Compound	Space group	Theory	Remark	Formation enthalpy [eV per atom]
Hf2PdAg	Fm-3m, cubic	MACE-MPA-0 (machine-learned potential)	-	-0.26
ordered Mg0.5CdZn0.5SO	Pm, monoclinic	HSE06	-	-1.29
HfZrCSb	P6_3mc, hexagonal	PET-OMat-S (machine-learned potential)	-	-0.81
Zr3RuZn2	P4/mmm	PBEsol	-	-0.40
MgZr3Pt2CuAl2	Amm2, orthorhombic	LDA	doubtful: it includes the strain energy of another functional's geometry	-0.73
ordered CaZn0.75Cd0.25Si	Imm2, orthorhombic	PET-MAD-S 1.6 (machine-learned potential)	-	-0.49
Rb3CrO3F3	R3	r²SCAN	-	-2.42
Pd3Pt3Ag2	C2/m, monoclinic	PBEsol	-	-0.02
ordered AlSnSe1.5S0.5	Fmm2, orthorhombic	MACE-MPA-0 (machine-learned potential)	-	-0.67
AuIn5	P4/mmm	r²SCAN	-	-0.05
Cd4Zn2Se2TeS3	P1, triclinic	HSE06	-	-0.77
Sn2CSi	P-6m2, hexagonal	SevenNet-l3i5 (machine-learned potential)	-	0.65